Relaxed structures from a DFT study of these cases:
- the reaction Pd(C2H5)* + Cl* + C2H6(g) → Pd(C2H5)2* + HCl(g) at a top Pd atom (originally bonded to 4 Cl) on α-PdCl2(110)
- the reaction Pd(C2H5)2* → Pd vacancy + Pd(C2H5)2(g) at a top Pd atom (originally bonded to 4 Cl) on α-PdCl2(110)
- the reaction Pd* + 2 Cl* → Pd vacancy + PdCl2(g) at a top Pd atom (originally bonded to 4 Cl) on α-PdCl2(110)
- the reaction Pd* + 2 Cl* + 2 C2H6(g) → Pd vacancy + Pd(C2H5)2(g) + 2 HCl(g) at a top Pd atom (originally bonded to 4 Cl) on α-PdCl2(110)
- the vacancy left by removing a top Pd atom (originally bonded to 4 Cl) and 2 Cl on α-PdCl2(110)
- the etch reaction PdCl2(s) + 2 C2H6(g) → Pd(C2H5)2(g) + 2 HCl(g) of bulk PdCl2 (Pnnm)
- a top Pd atom (originally bonded to 4 Cl) carrying 1 C2H5 (the surface has 1 Cl fewer) on α-PdCl2(110)
- a top Pd atom (originally bonded to 4 Cl) carrying 2 C2H5 (the surface has 2 Cl fewer) on α-PdCl2(110)

They can include metastable forms and reference structures, such as a clean host or a free molecule. Learned potentials proposed many of the starting structures, and made any amorphous part.

A slab (4 C, 46 Cl, 10 H and 24 Pd atoms), relaxed in r2SCAN+rVV10 with the first 20 atoms held:
84
Lattice="13.2985 0 0 6.4494 11.6299 0 0 0 30" pbc="T T F"
Cl 9.604 1.729 6
Cl 7.892 4.637 6
Cl 6.179 7.544 6
Cl 17.766 10.452 6
Cl 6.134 1.641 6.928
Cl 4.422 4.548 6.93
Cl 16.008 7.456 6.928
Cl 14.296 10.364 6.93
Pd 11.44 0.853 7.105
Pd 3.921 2.296 7.088
Pd 9.727 3.76 7.105
Pd 15.507 5.203 7.088
Pd 8.015 6.668 7.105
Pd 13.795 8.111 7.088
Pd 6.303 9.575 7.104
Pd 12.083 11.018 7.088
Cl 3.413 0.039 7.16
Cl 1.701 2.946 7.162
Cl 13.287 5.854 7.16
Cl 11.575 8.761 7.162
Cl 8.185 8.725 8.143
Cl 11.601 2.905 8.155
Cl 9.882 5.809 8.163
Cl 6.454 11.623 8.167
Cl 5.146 6.949 9.447
Cl 8.566 1.118 9.479
Cl 6.808 4.004 9.514
Cl 16.685 9.829 9.531
Cl 5.093 1.024 10.415
Cl 14.96 6.828 10.435
Cl 13.255 9.741 10.442
Cl 3.371 3.934 10.456
Pd 10.4 0.246 10.595
Pd 2.878 1.675 10.593
Pd 8.683 3.153 10.574
Pd 14.452 4.573 10.598
Pd 6.978 6.069 10.553
Pd 12.744 7.491 10.6
Pd 5.272 8.975 10.568
Pd 11.04 10.401 10.594
Cl 12.235 5.235 10.741
Cl 8.825 11.055 10.712
Cl 13.961 2.321 10.759
Cl 10.537 8.148 10.761
Cl 10.556 2.31 11.65
Cl 7.159 8.121 11.606
Cl 8.809 5.192 11.667
Cl 18.679 10.99 11.703
Cl 4.196 6.315 12.822
Cl 7.549 0.49 12.864
Cl 5.757 3.344 12.982
Cl 15.624 9.127 12.96
H 14.926 5.955 13.251
H 13.402 6.617 13.331
H 11.773 4.281 13.599
H 10.242 4.882 13.882
Cl 4.089 0.451 13.957
Pd 7.61 2.47 14.044
Pd 13.489 4.043 14.043
Pd 5.934 5.394 14.027
C 14.096 5.963 13.966
Pd 17.517 8.299 14.007
Cl 12.315 9.304 14.047
Pd 15.76 11.176 14.029
Pd 1.866 1.089 14.119
Cl 2.397 3.344 14.13
Pd 11.791 6.889 14.06
Pd 10.072 9.82 14.124
Cl 7.838 10.452 14.219
Cl 12.935 1.642 14.318
C 11.236 4.979 14.333
Cl 9.601 7.57 14.411
Cl 9.428 1.563 15.149
Cl 6.067 7.44 15.104
H 14.746 7.567 15.244
Cl 7.633 4.437 15.276
C 14.533 6.494 15.311
Cl 17.484 10.24 15.257
H 15.446 5.987 15.632
C 11.204 4.643 15.807
H 11.008 3.575 15.952
H 13.781 6.367 16.093
H 12.138 4.869 16.325
H 10.401 5.201 16.293

A slab (4 C, 46 Cl, 10 H and 24 Pd atoms), relaxed in r2SCAN+rVV10 with the first 20 atoms held:
84
Lattice="13.2985 0 0 6.4494 11.6299 0 0 0 30" pbc="T T F"
Cl 9.604 1.729 6
Cl 7.892 4.637 6
Cl 6.179 7.544 6
Cl 17.766 10.452 6
Cl 6.134 1.641 6.928
Cl 4.422 4.548 6.93
Cl 16.008 7.456 6.928
Cl 14.296 10.364 6.93
Pd 11.44 0.853 7.105
Pd 3.921 2.296 7.088
Pd 9.727 3.76 7.105
Pd 15.507 5.203 7.088
Pd 8.015 6.668 7.105
Pd 13.795 8.111 7.088
Pd 6.303 9.575 7.104
Pd 12.083 11.018 7.088
Cl 3.413 0.039 7.16
Cl 1.701 2.946 7.162
Cl 13.287 5.854 7.16
Cl 11.575 8.761 7.162
Cl 8.185 8.724 8.143
Cl 11.601 2.905 8.155
Cl 9.882 5.809 8.164
Cl 6.454 11.622 8.167
Cl 5.146 6.948 9.447
Cl 8.566 1.117 9.479
Cl 6.808 4.004 9.513
Cl 16.685 9.829 9.53
Cl 5.093 1.024 10.416
Cl 14.959 6.828 10.435
Cl 13.255 9.741 10.442
Cl 3.37 3.933 10.456
Pd 10.4 0.245 10.596
Pd 2.878 1.675 10.594
Pd 8.683 3.153 10.574
Pd 14.452 4.573 10.599
Pd 6.977 6.068 10.554
Pd 12.744 7.491 10.601
Pd 5.271 8.974 10.569
Pd 11.04 10.401 10.595
Cl 12.235 5.235 10.741
Cl 8.825 11.054 10.714
Cl 13.96 2.32 10.759
Cl 10.537 8.148 10.762
Cl 7.158 8.12 11.607
Cl 10.555 2.31 11.651
Cl 8.809 5.192 11.667
Cl 18.679 10.989 11.703
Cl 4.195 6.314 12.823
Cl 7.548 0.49 12.866
Cl 5.757 3.344 12.983
Cl 15.624 9.127 12.96
H 14.924 5.955 13.25
H 13.4 6.618 13.333
H 11.771 4.28 13.602
H 10.239 4.88 13.885
Cl 4.088 0.45 13.959
Pd 7.609 2.469 14.045
Pd 13.488 4.042 14.042
Pd 5.933 5.393 14.029
C 14.095 5.963 13.966
Pd 17.516 8.298 14.008
Cl 12.314 9.303 14.048
Pd 15.759 11.176 14.03
Pd 1.865 1.088 14.118
Cl 2.396 3.343 14.128
Pd 11.789 6.889 14.061
Pd 10.071 9.819 14.126
Cl 7.837 10.452 14.223
Cl 12.934 1.642 14.318
C 11.233 4.978 14.335
Cl 9.599 7.569 14.413
Cl 6.065 7.438 15.106
Cl 9.427 1.562 15.151
H 14.747 7.566 15.245
Cl 7.632 4.436 15.277
C 14.533 6.493 15.311
Cl 17.484 10.239 15.257
H 15.447 5.985 15.63
C 11.204 4.642 15.809
H 11.01 3.575 15.955
H 13.783 6.364 16.093
H 12.139 4.87 16.326
H 10.402 5.2 16.296

A slab (4 C, 46 Cl, 10 H and 24 Pd atoms), relaxed in r2SCAN+rVV10 with the first 20 atoms held:
84
Lattice="13.2985 0 0 6.4494 11.6299 0 0 0 30" pbc="T T F"
Cl 9.604 1.729 6
Cl 7.892 4.637 6
Cl 6.179 7.544 6
Cl 17.766 10.452 6
Cl 6.134 1.641 6.928
Cl 4.422 4.548 6.93
Cl 16.008 7.456 6.928
Cl 14.296 10.364 6.93
Pd 11.44 0.853 7.105
Pd 3.921 2.296 7.088
Pd 9.727 3.76 7.105
Pd 15.507 5.203 7.088
Pd 8.015 6.668 7.105
Pd 13.795 8.111 7.088
Pd 6.303 9.575 7.104
Pd 12.083 11.018 7.088
Cl 3.413 0.039 7.16
Cl 1.701 2.946 7.162
Cl 13.287 5.854 7.16
Cl 11.575 8.761 7.162
Cl 11.602 2.907 8.152
Cl 9.89 5.812 8.154
Cl 8.172 8.718 8.159
Cl 6.463 11.626 8.155
Cl 8.553 1.107 9.491
Cl 6.829 4.02 9.492
Cl 5.117 6.919 9.515
Cl 16.709 9.833 9.512
Cl 3.392 3.947 10.449
Cl 13.273 9.757 10.397
Cl 5.111 1.042 10.471
Cl 14.984 6.853 10.501
Pd 10.414 0.25 10.577
Pd 2.893 1.685 10.577
Pd 8.697 3.159 10.554
Pd 14.473 4.599 10.59
Pd 6.984 6.064 10.577
Pd 12.765 7.511 10.607
Pd 5.272 8.967 10.587
Pd 11.059 10.413 10.584
Cl 13.973 2.342 10.659
Cl 10.55 8.16 10.672
Cl 8.843 11.066 10.727
Cl 12.259 5.253 10.774
Cl 10.56 2.315 11.632
Cl 8.86 5.198 11.639
Cl 7.127 8.098 11.666
Cl 18.721 11.015 11.653
Cl 7.552 0.522 12.935
Cl 5.836 3.415 12.946
Cl 4.095 6.29 12.977
Cl 15.677 9.213 12.973
H 3.238 3.1 13.294
H 15.141 3.848 13.365
H 11.791 4.254 13.769
Pd 13.498 4.015 13.891
Cl 12.295 9.304 13.857
Cl 12.933 1.796 14.039
Pd 7.666 2.535 14.047
C 2.425 3.074 14.038
Pd 10.055 9.834 14.041
Pd 15.827 11.258 14.033
Cl 4.092 0.47 14.067
Pd 1.863 1.138 14.051
Pd 5.951 5.44 14.055
Cl 14.062 6.249 14.081
Pd 11.823 6.915 14.108
Pd 17.522 8.339 14.054
H 10.322 4.832 14.155
Cl 9.591 7.566 14.171
Cl 7.818 10.383 14.247
C 11.335 5.027 14.537
Cl 9.483 1.648 15.168
Cl 7.741 4.536 15.219
Cl 6.014 7.436 15.211
Cl 17.629 10.36 15.173
H 3.101 4.673 15.333
C 2.862 3.605 15.381
H 3.764 3.069 15.689
C 11.453 4.691 16.004
H 2.111 3.459 16.159
H 11.285 3.625 16.187
H 12.42 4.966 16.427
H 10.684 5.248 16.545

A slab (4 C, 46 Cl, 10 H and 24 Pd atoms), relaxed in r2SCAN+rVV10 with the first 20 atoms held:
84
Lattice="13.2985 0 0 6.4494 11.6299 0 0 0 30" pbc="T T F"
Cl 9.604 1.729 6
Cl 7.892 4.637 6
Cl 6.179 7.544 6
Cl 17.766 10.452 6
Cl 6.134 1.641 6.928
Cl 4.422 4.548 6.93
Cl 16.008 7.456 6.928
Cl 14.296 10.364 6.93
Pd 11.44 0.853 7.105
Pd 3.921 2.296 7.088
Pd 9.727 3.76 7.105
Pd 15.507 5.203 7.088
Pd 8.015 6.668 7.105
Pd 13.795 8.111 7.088
Pd 6.303 9.575 7.104
Pd 12.083 11.018 7.088
Cl 3.413 0.039 7.16
Cl 1.701 2.946 7.162
Cl 13.287 5.854 7.16
Cl 11.575 8.761 7.162
Cl 8.184 8.725 8.144
Cl 11.588 2.902 8.172
Cl 9.88 5.804 8.171
Cl 6.459 11.624 8.162
Cl 5.143 6.944 9.429
Cl 8.521 1.077 9.489
Cl 6.791 3.994 9.496
Cl 16.704 9.809 9.482
Cl 3.363 3.939 10.357
Cl 13.248 9.74 10.354
Cl 5.089 1.03 10.456
Pd 6.965 6.054 10.541
Pd 5.276 8.966 10.549
Pd 10.377 0.213 10.574
Pd 2.871 1.684 10.576
Pd 8.642 3.116 10.576
Cl 14.974 6.845 10.61
Pd 11.038 10.402 10.58
Cl 13.951 2.336 10.688
Pd 14.462 4.59 10.658
Pd 12.755 7.5 10.667
Cl 10.538 8.145 10.689
Cl 8.828 11.063 10.773
Cl 12.271 5.259 11.011
Cl 7.149 8.105 11.612
Cl 10.481 2.237 11.679
Cl 8.765 5.155 11.672
Cl 18.679 10.987 11.678
Cl 4.213 6.374 12.809
Cl 15.692 9.221 12.906
Cl 7.472 0.489 12.959
Cl 5.709 3.361 13.003
H 10.998 4.239 13.391
Cl 2.343 3.427 13.846
H 14.603 6.507 13.935
Cl 12.342 9.253 13.852
Cl 4.085 0.476 14.016
Pd 1.863 1.166 14.093
Pd 17.488 8.325 14.053
Pd 10.115 9.823 14.091
Pd 5.792 5.359 14.154
Cl 9.723 7.537 14.242
Pd 15.618 11.143 14.187
Cl 12.951 1.819 14.272
Pd 7.355 2.372 14.28
H 9.596 4.755 14.332
C 10.587 4.31 14.398
Cl 7.89 10.511 14.357
Pd 13.593 4.241 14.609
Pd 11.979 6.915 14.56
H 10.478 3.288 14.773
C 14.296 6.099 14.902
Cl 5.947 7.397 15.246
C 11.467 5.118 15.308
H 13.511 6.766 15.425
Cl 17.389 10.226 15.368
Cl 8.953 1.33 15.603
Cl 7.205 4.261 15.626
H 16.272 5.561 15.571
H 12.322 4.528 15.819
C 15.414 6.133 15.928
H 15.746 7.166 16.093
H 10.964 5.427 16.233
H 15.1 5.725 16.89

A molecule (4 C, 10 H and 1 Pd atoms), relaxed in r2SCAN+rVV10:
15
pbc="F F F"
Pd 0.512 -0.626 0.344
C -1.388 -0.136 0.674
C -1.873 -1.117 1.724
H -1.935 -0.222 -0.267
H -1.419 0.9 1.019
H -1.3 -1.042 2.651
H -1.824 -2.15 1.374
H -2.921 -0.922 1.986
C 0.863 0.764 -1.036
C 2.32 0.583 -1.416
H 0.661 1.743 -0.599
H 0.185 0.591 -1.873
H 2.518 -0.413 -1.821
H 2.989 0.746 -0.569
H 2.613 1.301 -2.193

A molecule (4 C, 10 H and 1 Pd atoms), relaxed in r2SCAN+rVV10:
15
pbc="F F F"
Pd 0 0.203 0.131
C 1.38 -0.141 -1.271
C 1.903 1.21 -0.844
H 2.034 -0.982 -1.057
H 0.987 -0.189 -2.283
H 2.9 1.18 -0.406
H 1.274 1.674 -0.006
H 1.859 1.969 -1.625
C -1.379 -1.219 0.389
C -1.904 -0.278 1.448
H -0.985 -2.162 0.758
H -2.032 -1.368 -0.467
H -2.901 0.108 1.241
H -1.276 0.676 1.53
H -1.86 -0.682 2.459
